Measurements on MoS2 (P63/mmc) find an electron mass of 0.85 m_e (approximate, electron-doped surface layer, density of order 1e13 cm-2, ARPES).
Q: What does r²SCAN+rVV10 give for molybdenum(IV) sulfide (space group #187)?
A: The electron band mass is 0.73 mₑ.

Task: estimate the r²SCAN+U shifted to the HSE06 gap result for MgMn$_3$O$_7$ (space group #148).
Answer: long-wavelength index of refraction 2.27, high-frequency dielectric constant 5.14, index of refraction n for 589 nm light 2.38, birefringence in the long-wavelength limit 0.329, birefringence Δn at 589 nm 0.379 and Abbe value 16